DFT-r2SCAN predicts that the H-F pair (Hᵢ–Fᵢ) in indium gallium zinc oxide (space group P2/m) (row-ordered Ga/Zn, charge state 0) has a Bader charge of Ga (one atom 4.7 Å from the defect's centre) of 1.91 e, a Bader charge of O (one atom 5.1 Å from the defect's centre) of -1.31 e and a Bader charge of O (one atom 5.3 Å from the defect's centre) of -1.31 e.
rev-vdW-DF2//r²SCAN+rVV10 gives the etch step (*O)SiF3 + CF2(g) → SiF3-CF2-*O (CF2 inserting into the Si-O back bond; once the site has reacted with 2 HF) on α-cristobalite SiO₂(101) surface with 4.9 single silanols/nm² (supercell cross-section 1.63 nm²) (remark: not checked against measurements) an adsorption energy before reaction (negative if bound) of -0.34 eV, a reaction energy (from the separated reactants to the product) of -0.85 eV and a reaction energy (from the separated reactants to the product, at the best site found) of -1.04 eV.
rev-vdW-DF2 predicts that the reaction Mo(PhEt)2* → Mo(cyclo[C(CHCH3)CHCHCHCHCH])(PhEt)* + H* on Mo(110) (PhEt: ethylbenzene) has a C-H distance in the transition state (breaking bond) of 1.47 Å, a magnitude of the transition state's imaginary frequency (rigid slab) of 894 cm-1, a net Bader charge on the adsorbate in the transition state of -0.79 e and a zero-point correction to the forward barrier of -0.14 eV.
optB88-vdW//rev-vdW-DF2 predicts that the reaction RuCp2(g) + 5 H2(g) → Ru(s) + 5 C2H4(g) (remark: this method missed its lab check, putting depositions too far uphill) has an electronic reaction energy of -0.40 eV, a reaction free energy with each gas at 1 bar (200 °C) of 0.01 eV, a reaction free energy with each gas at 1 bar (300 °C) of -0.05 eV and a reaction free energy with each gas at 1 bar (400 °C) of -0.09 eV.
RPBE-D3//r²SCAN+rVV10 gives PH₃ adsorbed on Si(100)-(2×1) with one NH₂ and one H per dimer, all NH₂ on the same side of the row (undissociated, 0.85 molecules/nm²) (remark: not checked against measurements) an adsorption energy (negative if bound) of -0.20 eV.
rev-vdW-DF2 predicts that the band of the antisymmetric C-H stretch of CH3 bonded to N (the lower in wavenumber of 2 such; one mode per cell) at the reacting site after the step O-H* + SiMe2(NMe2)2 → O-SiMe2(NMe2)* + HNMe2 on hydroxylated (-111) surface of monoclinic HfO₂ with 2.3 terminal OH/nm² and 2.3 bridging OH/nm² (supercell cross-section 1.3 nm²) (remark: not checked against measurements; the product may have lower forms) has an infrared intensity (per cell, field normal to the surface) of 4.8 km/mol.
PBEsol + Boltzmann transport with a constant relaxation time gives AlY₂ (space group Pnma) (at the r2SCAN equilibrium geometry, lattice constants ordered b < a < c) (remark: the same calculation in r2SCAN missed its lab check on Hall coefficients for a constant mean free path) an ordinary weak-field Hall coefficient at 295 K (negative if electron-like) (field along a) of 2.07 ×10⁻¹⁰ m³/C, an ordinary weak-field Hall coefficient at 295 K (negative if electron-like) (field along b) of 0.617 ×10⁻¹⁰ m³/C, an ordinary weak-field Hall coefficient at 295 K (negative if electron-like) (field along c) of -10.8 ×10⁻¹⁰ m³/C and an ordinary weak-field Hall coefficient at 295 K (negative if electron-like) (averaged over directions) of -2.69 ×10⁻¹⁰ m³/C.